DFT results

Within WC, w-BAs ((0001) biaxial strain, ε = -2%) is found to have a strain energy per atom of 14.53 meV/atom and an avg. in-plane stress (+ = tension) of -8.499 GPa.

monoclinic scandium lead tantalum oxide ScPb2TaO6 (C2/m) was studied in PET-OMat-S (machine-learned potential), where its frequency of the lowest Γ-point optical mode (negative values denote imaginary frequencies) equals -46.63 1/cm.

Within PBE+D3(BJ), trigonal Ti3Se2Te4 (P3m1) is found to have a volume of 23.7 Å³ per atom.

Within GGA-PBE, ScTaAl2 (Pmn21) (remark: doubtful: it includes the strain energy of another functional's geometry) is found to have a formation enthalpy of -0.18 eV/atom.